First-principles data

transition-state theory on rev-vdW-DF2 on r²SCAN+rVV10 geometries predicts that one HF molecule in amorphous SiO2 of ordinary density, built by bond switching (remark: not checked against measurements; the glass is a bond-switching model; may hold only below about 10^3 Pa; uncertain by an order of magnitude or more; a real film may be far more permeable) has a common logarithm of the infinite-dilution permeability in mol m⁻¹ s⁻¹ Pa⁻¹ at T = 25 °C (median of 5 supercells) of -16.9.
HSE06 predicts that Ca_Hf–C_O in m-hafnium dioxide (in its lowest form at each charge) (remark: not checked against measurements) has a relaxation volume of the defect with charge -1, electron chemical potential at the VBM of 10.5 Å3 and a defect relaxation volume in charge state -1 at EF = E_CBM of 10.5 Å3.
PBEsol predicts that Ge at the Σ7 (321)[-111] symmetric tilt grain boundary in bcc Mo (one solute atom per 0.93 nm²) (remark: the same calculation in r2SCAN missed its lab check) has a solute segregation energy to the lowest-energy site from a substitutional site in bulk Mo (negative if bound) of -0.85 eV.
harmonic transition-state theory on optB88-vdW//rev-vdW-DF2 gives the elementary step Ir(acac)* → Ir(CH₃C(O)CHC(CH₂)O)* + H* on the Ir(100) surface (acac: acetylacetonate) (remark: the same calculation in rev-vdW-DF2 missed its lab check on barriers) a log10(k1/s⁻¹), forward step, T = 200 °C of 7.0, a log10(k1/s⁻¹), forward step, T = 300 °C of 8.0, a log10(k1/s⁻¹), forward step, T = 400 °C of 8.7 and a log10 of the backward rate constant in site⁻¹ s⁻¹ at 300 °C and unit coverages of 2.9.
DD-PBE0 on HSE06 geometries predicts that the Cr_Al defect in corundum (aluminium oxide) (charge +1, spin 1, about C1 symmetry, nucleus: Al with 6 O at 1.83 to 2.02 Å, 2.83 Å from the atom with the most spin) (remark: the isotropic part lacks core polarization) has an isotropic hyperfine parameter a for ²⁷Al of 2.99 MHz and an axial part b of the aluminum-27 hyperfine interaction (A∥ = A_iso + 2b) of 0.93 MHz.
DD-PBE0 on HSE06 geometries predicts that Sc_Al–Li_Al in wurtzite aluminium nitride [#186] (charge 0, spin 1, about Cs symmetry, nucleus: Sc with 5 N at 2.02 to 2.88 Å, part of the defect, 4.42 Å from the atom with the most spin) (remark: not checked against measurements) has an e²qQ/h of ⁴⁵Sc of -16.6 MHz.
TASK on r²SCAN geometries predicts that heavily zinc-doped 3C-SiC (F-43m, doping concentration 1.5×10²¹ cm⁻³, 3.12% Si-site substitution) (periodic array of neutral dopants, at the undoped r2SCAN lattice, no spin-orbit coupling) (remark: not checked against measurements; its carriers are neither clearly free nor bound) has an EC(doped) − EC(undoped) with the host cores aligned of 0.165 eV, a Bloch spectral weight of the CB edge of 96 %, a Zn character of the CBM of 2.6 % and a minority-spin CBM minus majority-spin CBM of 0.010 eV.
r²SCAN with HSE06 band edges gives the Ir_Al defect in ordered Ga₀.₇₅Al₀.₂₅P [#215] (an ordered alloy, in the growth that favours it most, with chemical potentials relative to the elements of -1.21 eV for Ir and -0.86 eV for Al) (remark: not checked against measurements) a charge-state +2 formation energy (EF at the VB maximum) of 1.53 eV, a charge-state -1 formation energy (EF at the VB maximum) of 4.05 eV, a charge-state -2 formation energy (EF at the VB maximum) of 6.13 eV, a charge-state -3 formation energy (EF at the VB maximum) of 8.52 eV and a defect formation energy at mid-gap of 2.90 eV.
r²SCAN-D4//rev-vdW-DF2 predicts that solid Ti(C13H21)(C7H7) (C13H21 has SMILES CC(C)(C)c1cc[c-](C(C)(C)C)c1, C7H7 has SMILES C1=CC=C[CH-]C=C1) (molecular crystal, space group P21/c, 4 formula units per primitive cell, hypothetical packing copied from the Zr analogue) (remark: the same calculation in rev-vdW-DF2 missed its lab check on differences between like compounds) has a static sublimation energy without vibrational contributions of 105.9 kJ/mol, a ΔH_sub(298 K) estimated as ΔE_static − 2RT of 100.9 kJ/mol and a DFT-D4 dispersion term in the electronic sublimation energy of 73.1 kJ/mol.
r²SCAN+rVV10 with HSE06 band edges gives the Pd_Al defect in cubic aluminium antimonide (remark: such peaks were too low in GaN) an emission peak energy for radiative electron capture in charge state 0 of 0.81 eV.
HISS predicts that interstitial H near the interface of nitrided SiO2 on Si(110) (9.4 Å into the Si from interface 1, bonded to 2 Si at charge +1, bonded to 1 Si at charge -1) (remark: one site in one model; shallow levels aren't counted; its depth differs with its charge) has a stable charge state at the Si VBM of 1 e and a most stable charge state for a Fermi level at the Si conduction-band edge of -1 e.
r²SCAN ΔSCF on r²SCAN+rVV10 geometries gives a surface O atom (bonded to H and 2 Zn; 0.2 Å above the adsorbate-free surface's top heavy atom) beside intact adsorbed EtSH on hydroxylated wurtzite ZnO(0001), with 5.6 bridging OH per nm² (coverage 0.92 per nm²) (remark: its lab check passed, but had no case like this; the slab has an unscreened polarization field; the slab's own field lowers the top's lines by roughly 0.2 eV against the substrate's; at best metastable, as a reacted form is lower; a bond of the surface opens) a binding energy Eb of the oxygen 1s level with respect to the vacuum level of the surface without adsorbates (calibrated to one measured line) of 534.32 eV, an O 1s binding energy shift relative to the substrate peak of 1.04 eV and an O 1s initial-state shift vs. the substrate line of 0.00 eV.